Simulation summary

According to binary-encounter-Bethe (BEB) theory on G0W0 levels//ωB97X-D3(BJ), gaseous GeFCl2 (name: dichlorofluorogermyl radical) (remark: not checked against measurements) has a total electron impact ionisation cross-section at 12 eV of 0.114 Å², a total electron impact ionisation cross-section at 15 eV of 1.12 Å², a total electron impact ionisation cross-section at 20 eV of 3.54 Å², a total electron impact ionisation cross-section at 30 eV of 7.00 Å², a total electron impact ionisation cross-section at 50 eV of 9.89 Å² and a total electron impact ionisation cross-section at 70 eV of 10.5 Å². According to binary-encounter-Bethe (BEB) theory on G0W0 levels//ωB97X-D3(BJ), gaseous VO2Cl (name: chlorodioxovanadium) (remark: not checked against measurements) has a total electron impact ionisation cross-section at 12 eV of 0.0104 Å², a total electron impact ionisation cross-section at 15 eV of 0.861 Å², a total electron impact ionisation cross-section at 20 eV of 2.98 Å², a total electron impact ionisation cross-section at 30 eV of 5.88 Å², a total electron impact ionisation cross-section at 50 eV of 8.54 Å² and a total electron impact ionisation cross-section at 70 eV of 9.37 Å². At the binary-encounter-Bethe (BEB) theory on Hartree-Fock orbitals with an ωB97M-V threshold level, gaseous WCl5(OtBu) (name: (tert-butoxo)pentachlorotungsten) (remark: not checked against measurements) shows a total electron impact ionisation cross-section at 12 eV of 0.603 Å², a total electron impact ionisation cross-section at 15 eV of 3.05 Å², a total electron impact ionisation cross-section at 20 eV of 9.84 Å², a total electron impact ionisation cross-section at 30 eV of 19.8 Å², a total electron impact ionisation cross-section at 50 eV of 28.3 Å² and a total electron impact ionisation cross-section at 70 eV of 30.1 Å². At the binary-encounter-Bethe (BEB) theory on G0W0 levels//ωB97X-D3(BJ) level, gaseous SiClBr3 (name: tribromochlorosilane) (remark: not checked against measurements) shows a total electron impact ionisation cross-section at 12 eV of 0.396 Å², a total electron impact ionisation cross-section at 15 eV of 3.14 Å², a total electron impact ionisation cross-section at 20 eV of 7.96 Å², a total electron impact ionisation cross-section at 30 eV of 13.9 Å², a total electron impact ionisation cross-section at 50 eV of 18.0 Å² and a total electron impact ionisation cross-section at 70 eV of 18.3 Å². At the binary-encounter-Bethe (BEB) theory on G0W0 levels//ωB97X-D3(BJ) level, gaseous SiH3(hfac) (name: (hexafluoroacetylacetonato)silane) (remark: not checked against measurements) shows a total electron impact ionisation cross-section at 12 eV of 0.164 Å², a total electron impact ionisation cross-section at 15 eV of 1.05 Å², a total electron impact ionisation cross-section at 20 eV of 4.21 Å², a total electron impact ionisation cross-section at 30 eV of 10.9 Å², a total electron impact ionisation cross-section at 50 eV of 18.0 Å² and a total electron impact ionisation cross-section at 70 eV of 20.6 Å². According to binary-encounter-Bethe (BEB) theory on G0W0 levels//ωB97X-D3(BJ), gaseous TaCl5(SMe2) (name: pentachloro(dimethyl sulfide)tantalum) (remark: not checked against measurements) has a total electron impact ionisation cross-section at 12 eV of 0.828 Å², a total electron impact ionisation cross-section at 15 eV of 4.86 Å², a total electron impact ionisation cross-section at 20 eV of 12.8 Å², a total electron impact ionisation cross-section at 30 eV of 23.1 Å², a total electron impact ionisation cross-section at 50 eV of 30.9 Å² and a total electron impact ionisation cross-section at 70 eV of 32.0 Å². According to binary-encounter-Bethe (BEB) theory on G0W0 levels//ωB97X-D3(BJ), gaseous c-C3H6 (name: cyclopropane) (remark: not checked against measurements) has a total electron impact ionisation cross-section at 12 eV of 0.197 Å², a total electron impact ionisation cross-section at 15 eV of 1.05 Å², a total electron impact ionisation cross-section at 20 eV of 2.80 Å², a total electron impact ionisation cross-section at 30 eV of 5.63 Å², a total electron impact ionisation cross-section at 50 eV of 7.89 Å² and a total electron impact ionisation cross-section at 70 eV of 8.34 Å². According to binary-encounter-Bethe (BEB) theory on G0W0 levels//ωB97X-D3(BJ), gaseous IrOCl3 (name: trichlorooxoiridium) (remark: not checked against measurements) has a total electron impact ionisation cross-section at 12 eV of 0.354 Å², a total electron impact ionisation cross-section at 15 eV of 2.12 Å², a total electron impact ionisation cross-section at 20 eV of 6.05 Å², a total electron impact ionisation cross-section at 30 eV of 11.4 Å², a total electron impact ionisation cross-section at 50 eV of 15.8 Å² and a total electron impact ionisation cross-section at 70 eV of 16.8 Å². According to binary-encounter-Bethe (BEB) theory on G0W0 levels//ωB97X-D3(BJ), gaseous GeMe2F2 (name: difluorodimethylgermane) (remark: not checked against measurements) has a total electron impact ionisation cross-section at 12 eV of 0.0285 Å², a total electron impact ionisation cross-section at 15 eV of 0.409 Å², a total electron impact ionisation cross-section at 20 eV of 2.62 Å², a total electron impact ionisation cross-section at 30 eV of 6.29 Å², a total electron impact ionisation cross-section at 50 eV of 9.72 Å² and a total electron impact ionisation cross-section at 70 eV of 10.8 Å². According to binary-encounter-Bethe (BEB) theory on Hartree-Fock orbitals with an ωB97M-V threshold, gaseous OsCl4 (name: osmium tetrachloride) (remark: not checked against measurements; a ground state's spin is unsure) has a total electron impact ionisation cross-section at 12 eV of 0.240 Å² and a total electron impact ionisation cross-section at 15 eV of 1.59 Å². According to binary-encounter-Bethe (BEB) theory on Hartree-Fock orbitals with an ωB97M-V threshold, gaseous c-C2H4O (name: ethylene oxide) (remark: not checked against measurements) has a total electron impact ionisation cross-section at 12 eV of 0.109 Å², a total electron impact ionisation cross-section at 15 eV of 0.540 Å² and a total electron impact ionisation cross-section at 20 eV of 1.69 Å². At the binary-encounter-Bethe (BEB) theory on G0W0 levels//ωB97X-D3(BJ) level, gaseous GaO(OH) (name: hydroxooxogallium) (remark: not checked against measurements) shows a total electron impact ionisation cross-section at 12 eV of 0.267 Å², a total electron impact ionisation cross-section at 15 eV of 0.995 Å², a total electron impact ionisation cross-section at 20 eV of 2.32 Å², a total electron impact ionisation cross-section at 30 eV of 4.19 Å², a total electron impact ionisation cross-section at 50 eV of 6.07 Å² and a total electron impact ionisation cross-section at 70 eV of 6.69 Å². At the binary-encounter-Bethe (BEB) theory on Hartree-Fock orbitals with an ωB97M-V threshold level, gaseous ZrCl3(hfac) (name: trichloro(hexafluoroacetylacetonato)zirconium) (remark: not checked against measurements) shows a total electron impact ionisation cross-section at 12 eV of 0.122 Å², a total electron impact ionisation cross-section at 15 eV of 1.60 Å², a total electron impact ionisation cross-section at 20 eV of 5.71 Å², a total electron impact ionisation cross-section at 30 eV of 13.6 Å², a total electron impact ionisation cross-section at 50 eV of 22.0 Å² and a total electron impact ionisation cross-section at 70 eV of 25.1 Å². At the binary-encounter-Bethe (BEB) theory on Hartree-Fock orbitals with an ωB97M-V threshold level, gaseous CrCl3 (name: chromium trichloride) (remark: not checked against measurements; its ionization threshold is unsure) shows a total electron impact ionisation cross-section at 12 eV of 0.140 Å² and a total electron impact ionisation cross-section at 15 eV of 1.17 Å². According to binary-encounter-Bethe (BEB) theory on G0W0 levels//ωB97X-D3(BJ), gaseous HfCl3I (name: trichloroiodohafnium) (remark: not checked against measurements) has a total electron impact ionisation cross-section at 12 eV of 0.540 Å², a total electron impact ionisation cross-section at 15 eV of 3.41 Å², a total electron impact ionisation cross-section at 20 eV of 8.44 Å², a total electron impact ionisation cross-section at 30 eV of 14.5 Å², a total electron impact ionisation cross-section at 50 eV of 18.7 Å² and a total electron impact ionisation cross-section at 70 eV of 19.1 Å². At the binary-encounter-Bethe (BEB) theory on G0W0 levels//ωB97X-D3(BJ) level, gaseous WEtF5 (name: ethylpentafluorotungsten) (remark: not checked against measurements) shows a total electron impact ionisation cross-section at 12 eV of 0.0544 Å², a total electron impact ionisation cross-section at 15 eV of 0.483 Å², a total electron impact ionisation cross-section at 20 eV of 3.03 Å², a total electron impact ionisation cross-section at 30 eV of 7.98 Å², a total electron impact ionisation cross-section at 50 eV of 12.9 Å² and a total electron impact ionisation cross-section at 70 eV of 14.8 Å². According to binary-encounter-Bethe (BEB) theory on G0W0 levels//ωB97X-D3(BJ), gaseous Ti(CH2SiMe3)Cl3 (name: trichloro(trimethylsilylmethyl)titanium) (remark: not checked against measurements) has a total electron impact ionisation cross-section at 12 eV of 0.458 Å², a total electron impact ionisation cross-section at 15 eV of 3.90 Å², a total electron impact ionisation cross-section at 20 eV of 11.2 Å², a total electron impact ionisation cross-section at 30 eV of 21.0 Å², a total electron impact ionisation cross-section at 50 eV of 28.3 Å² and a total electron impact ionisation cross-section at 70 eV of 29.5 Å². At the binary-encounter-Bethe (BEB) theory on G0W0 levels//ωB97X-D3(BJ) level, gaseous TiCl3(NH2) (name: amidotrichlorotitanium) (remark: not checked against measurements) shows a total electron impact ionisation cross-section at 12 eV of 0.176 Å², a total electron impact ionisation cross-section at 15 eV of 2.33 Å², a total electron impact ionisation cross-section at 20 eV of 6.33 Å², a total electron impact ionisation cross-section at 30 eV of 11.5 Å², a total electron impact ionisation cross-section at 50 eV of 15.6 Å² and a total electron impact ionisation cross-section at 70 eV of 16.4 Å². At the binary-encounter-Bethe (BEB) theory on G0W0 levels//ωB97X-D3(BJ) level, gaseous CH2ClI (name: chloroiodomethane) (remark: not checked against measurements) shows a total electron impact ionisation cross-section at 12 eV of 0.870 Å², a total electron impact ionisation cross-section at 15 eV of 2.65 Å², a total electron impact ionisation cross-section at 20 eV of 5.45 Å², a total electron impact ionisation cross-section at 30 eV of 9.03 Å², a total electron impact ionisation cross-section at 50 eV of 11.4 Å² and a total electron impact ionisation cross-section at 70 eV of 11.6 Å². At the binary-encounter-Bethe (BEB) theory on G0W0 levels//ωB97X-D3(BJ) level, gaseous BCl2Br (name: bromodichloroborane) (remark: not checked against measurements) shows a total electron impact ionisation cross-section at 12 eV of 0.155 Å², a total electron impact ionisation cross-section at 15 eV of 1.66 Å², a total electron impact ionisation cross-section at 20 eV of 4.76 Å², a total electron impact ionisation cross-section at 30 eV of 8.83 Å², a total electron impact ionisation cross-section at 50 eV of 11.9 Å² and a total electron impact ionisation cross-section at 70 eV of 12.3 Å². At the binary-encounter-Bethe (BEB) theory on G0W0 levels//ωB97X-D3(BJ) level, gaseous SiOFBr (name: bromofluorooxosilicon) (remark: not checked against measurements) shows a total electron impact ionisation cross-section at 12 eV of 0.0275 Å², a total electron impact ionisation cross-section at 15 eV of 0.867 Å², a total electron impact ionisation cross-section at 20 eV of 2.71 Å², a total electron impact ionisation cross-section at 30 eV of 5.53 Å², a total electron impact ionisation cross-section at 50 eV of 8.07 Å² and a total electron impact ionisation cross-section at 70 eV of 8.77 Å². According to binary-encounter-Bethe (BEB) theory on G0W0 levels//ωB97X-D3(BJ), gaseous AsH2(OiPr) (name: isopropoxyarsine) (remark: not checked against measurements) has a total electron impact ionisation cross-section at 12 eV of 0.508 Å², a total electron impact ionisation cross-section at 15 eV of 2.04 Å², a total electron impact ionisation cross-section at 20 eV of 5.45 Å², a total electron impact ionisation cross-section at 30 eV of 10.4 Å², a total electron impact ionisation cross-section at 50 eV of 14.3 Å² and a total electron impact ionisation cross-section at 70 eV of 15.1 Å². At the binary-encounter-Bethe (BEB) theory on G0W0 levels//ωB97X-D3(BJ) level, gaseous VO(OH)3 (name: trihydroxooxovanadium) (remark: not checked against measurements) shows a total electron impact ionisation cross-section at 12 eV of 0.0210 Å², a total electron impact ionisation cross-section at 15 eV of 0.871 Å², a total electron impact ionisation cross-section at 20 eV of 3.03 Å², a total electron impact ionisation cross-section at 30 eV of 6.30 Å², a total electron impact ionisation cross-section at 50 eV of 9.54 Å² and a total electron impact ionisation cross-section at 70 eV of 10.7 Å². According to binary-encounter-Bethe (BEB) theory on G0W0 levels//ωB97X-D3(BJ), gaseous MoF2Cl3 (name: trichlorodifluoromolybdenum) (remark: not checked against measurements) has a total electron impact ionisation cross-section at 12 eV of 0.142 Å², a total electron impact ionisation cross-section at 15 eV of 1.80 Å², a total electron impact ionisation cross-section at 20 eV of 5.44 Å², a total electron impact ionisation cross-section at 30 eV of 10.7 Å², a total electron impact ionisation cross-section at 50 eV of 15.2 Å² and a total electron impact ionisation cross-section at 70 eV of 16.4 Å². At the binary-encounter-Bethe (BEB) theory on G0W0 levels//ωB97X-D3(BJ) level, gaseous CoO2 (name: cobalt dioxide) (remark: not checked against measurements; a ground state's spin is unsure; spin-contaminated) shows a total electron impact ionisation cross-section at 12 eV of 0.0368 Å², a total electron impact ionisation cross-section at 15 eV of 0.632 Å², a total electron impact ionisation cross-section at 20 eV of 1.90 Å², a total electron impact ionisation cross-section at 30 eV of 3.71 Å², a total electron impact ionisation cross-section at 50 eV of 5.58 Å² and a total electron impact ionisation cross-section at 70 eV of 6.29 Å². According to binary-encounter-Bethe (BEB) theory on Hartree-Fock orbitals with an ωB97M-V threshold, gaseous SnCl3(hfac) (name: trichloro(hexafluoroacetylacetonato)tin) (remark: not checked against measurements) has a total electron impact ionisation cross-section at 12 eV of 0.132 Å², a total electron impact ionisation cross-section at 15 eV of 1.53 Å², a total electron impact ionisation cross-section at 20 eV of 5.46 Å², a total electron impact ionisation cross-section at 30 eV of 13.3 Å², a total electron impact ionisation cross-section at 50 eV of 21.6 Å² and a total electron impact ionisation cross-section at 70 eV of 24.6 Å². According to binary-encounter-Bethe (BEB) theory on G0W0 levels//ωB97X-D3(BJ), gaseous SnCl3I (name: trichloroiodotin) (remark: not checked against measurements) has a total electron impact ionisation cross-section at 12 eV of 0.401 Å², a total electron impact ionisation cross-section at 15 eV of 3.16 Å², a total electron impact ionisation cross-section at 20 eV of 8.00 Å², a total electron impact ionisation cross-section at 30 eV of 14.0 Å², a total electron impact ionisation cross-section at 50 eV of 18.1 Å² and a total electron impact ionisation cross-section at 70 eV of 18.4 Å². At the binary-encounter-Bethe (BEB) theory on Hartree-Fock orbitals with an ωB97M-V threshold level, gaseous CuClBr (name: bromochlorocopper) (remark: not checked against measurements) shows a total electron impact ionisation cross-section at 12 eV of 0.228 Å² and a total electron impact ionisation cross-section at 15 eV of 1.59 Å².